HfCrAl6 (P4/mmm)
functional: DFT-r2SCAN
mean Bader charge (Hf): 0.66 e
mean Bader charge (Cr): -0.05 e
mean Bader charge (Al): -0.10 e

Sr₂PdHfO₆ (P2₁/c)
functional: DFT-r2SCAN
mean Bader charge (Sr): 1.63 e
mean Bader charge (Pd): 1.56 e
mean Bader charge (Hf): 2.64 e
mean Bader charge (O): -1.24 e

D022 VPd₃
functional: DFT-r2SCAN
mean Bader charge (V): 1.28 e
mean Bader charge (Pd): -0.43 e

Co2N (Pbcn)
functional: DFT-r2SCAN
mean Bader charge (Co): 0.63 e
mean Bader charge (N): -1.26 e

Yb2Ge2O7 (Fd-3m)
functional: DFT-r2SCAN
mean Bader charge (Yb): 2.16 e
mean Bader charge (Ge): 2.56 e
mean Bader charge (O): -1.35 e

LuPdAl (P-62m)
functional: DFT-r2SCAN
mean Bader charge (Lu): 1.61 e
mean Bader charge (Pd): -2.45 e
mean Bader charge (Al): 0.84 e

Cu₂HgGeSe₂S₂ (Fmm2)
functional: DFT-r2SCAN
mean Bader charge (Cu): 0.49 e
mean Bader charge (Hg): 0.50 e
mean Bader charge (Ge): 1.15 e
mean Bader charge (Se): -0.56 e
mean Bader charge (S): -0.76 e

In₂PuO₆ (P4₂/mnm)
functional: r2SCAN+U
mean Bader charge (In): 2.03 e
mean Bader charge (Pu): 2.73 e
mean Bader charge (O): -1.13 e